Calculated properties

At the MACE-MPA-0 (machine-learned potential) level, Hf2TiSiO8 (space group Pm) (remark: doubtful: the cell and its end members may not have kept one structure) shows a ΔH_mix relative to HfTiO4 (P21/m) and HfSiO4 (P21/m) of 42.69 meV atom⁻¹.